- MgAl2O4 with an amorphous structure, one Ar atom, at one cell's bottleneck, in a ring of 4 Al, 1 Mg and 5 O atoms, centred 1.36 Å from the nearest atom of the undisturbed glass, closest contact Ar to O 2.37 Å, at the transition state: r2SCAN+rVV10 (remark: a learned potential made the glass; bonds of the glass change; a lower path may be missing) maximum guest harmonic frequency in the frozen-host approximation 370 1/cm, 2nd highest guest harmonic frequency in the frozen-host approximation 240 1/cm
- SiO2 (amorphous, ordinary density, from bond switching), one NO molecule, at one cell's bottleneck, in a ring of 9 Si and 9 O atoms, centred 2.1 Å from the nearest atom of the undisturbed glass, closest contact N to O 2.42 Å, at the transition state: r2SCAN+rVV10 (remark: the glass is a bond-switching model; the search can miss sites where the gas takes an electron or reacts) maximum guest harmonic frequency in the frozen-host approximation 1950 1/cm, 2nd highest guest harmonic frequency in the frozen-host approximation 320 1/cm, harmonic vibrational frequency of the guest's 3rd highest mode with the glass atoms frozen 270 1/cm, 4th highest harmonic vibrational wavenumber of the guest in the rigid glass 160 1/cm, 5th highest harmonic vibrational wavenumber of the guest in the rigid glass 110 1/cm
- Al3O3N with an amorphous structure, one triplet O2 molecule, at one cell's lowest site, centred 1.72 Å from the nearest atom of the undisturbed glass, closest contact O to Al 1.98 Å, at rest: r2SCAN+rVV10 (remark: a learned potential made the glass; bonds of the glass change; the search can miss sites where the gas takes an electron or reacts; the gas is partly an ion, which semilocal DFT favours; some of the gas's spin passes to the glass) maximum guest harmonic frequency in the frozen-host approximation 1190 1/cm, 2nd highest guest harmonic frequency in the frozen-host approximation 450 1/cm, harmonic vibrational frequency of the guest's 3rd highest mode with the glass atoms frozen 350 1/cm, 4th highest harmonic vibrational wavenumber of the guest in the rigid glass 290 1/cm, 5th highest harmonic vibrational wavenumber of the guest in the rigid glass 210 1/cm, 6th highest harmonic vibrational wavenumber of the guest in the rigid glass 180 1/cm
- amorphous GeO2, one H2 molecule, at one cell's bottleneck, in a ring of 9 Ge and 9 O atoms, centred 2 Å from the nearest atom of the undisturbed glass, closest contact H to O 2.09 Å, at the transition state: r2SCAN+rVV10 (remark: a learned potential made the glass) maximum guest harmonic frequency in the frozen-host approximation 4330 1/cm, 2nd highest guest harmonic frequency in the frozen-host approximation 840 1/cm, harmonic vibrational frequency of the guest's 3rd highest mode with the glass atoms frozen 690 1/cm, 4th highest harmonic vibrational wavenumber of the guest in the rigid glass 490 1/cm, 5th highest harmonic vibrational wavenumber of the guest in the rigid glass 450 1/cm
- Y2Si2O7 with an amorphous structure, one H2 molecule, at one cell's bottleneck, in a ring of 3 Y and 3 O atoms, centred 1.86 Å from the nearest atom of the undisturbed glass, closest contact H to O 1.86 Å, at the transition state: r2SCAN+rVV10 (remark: a learned potential made the glass; bonds of the glass change; a lower path may be missing) maximum guest harmonic frequency in the frozen-host approximation 4180 1/cm, 2nd highest guest harmonic frequency in the frozen-host approximation 1140 1/cm, harmonic vibrational frequency of the guest's 3rd highest mode with the glass atoms frozen 970 1/cm, 4th highest harmonic vibrational wavenumber of the guest in the rigid glass 790 1/cm, 5th highest harmonic vibrational wavenumber of the guest in the rigid glass 740 1/cm
- Al2SiO5 with an amorphous structure, one Ne atom, at one cell's bottleneck, in a ring of 3 Al, 3 Si and 6 O atoms, centred 1.65 Å from the nearest atom of the undisturbed glass, closest contact Ne to O 2.29 Å, at the transition state: r2SCAN+rVV10 (remark: a learned potential made the glass; bonds of the glass change) maximum guest harmonic frequency in the frozen-host approximation 350 1/cm, 2nd highest guest harmonic frequency in the frozen-host approximation 240 1/cm
- MgSiO3 with an amorphous structure, one triplet O2 molecule, at one cell's bottleneck, in a ring of 2 Mg, 4 Si and 6 O atoms, centred 2 Å from the nearest atom of the undisturbed glass, closest contact O to O 2.31 Å, at the transition state: r2SCAN+rVV10 (remark: a learned potential made the glass; bonds of the glass change; the search can miss sites where the gas takes an electron or reacts; a lower path may be missing) maximum guest harmonic frequency in the frozen-host approximation 1540 1/cm, 2nd highest guest harmonic frequency in the frozen-host approximation 320 1/cm, harmonic vibrational frequency of the guest's 3rd highest mode with the glass atoms frozen 300 1/cm, 4th highest harmonic vibrational wavenumber of the guest in the rigid glass 260 1/cm, 5th highest harmonic vibrational wavenumber of the guest in the rigid glass 210 1/cm
- a-SiCN:H (21 at.% H, Si46N32C26H28), one Ar atom, at one cell's bottleneck, in a ring of 10 Si, 6 C and 4 N atoms, centred 1.69 Å from the nearest atom of the undisturbed glass, closest contact Ar to H 2.24 Å, at the transition state: r2SCAN+rVV10 (remark: the glass is a bond-switching model) maximum guest harmonic frequency in the frozen-host approximation 230 1/cm, 2nd highest guest harmonic frequency in the frozen-host approximation 70 1/cm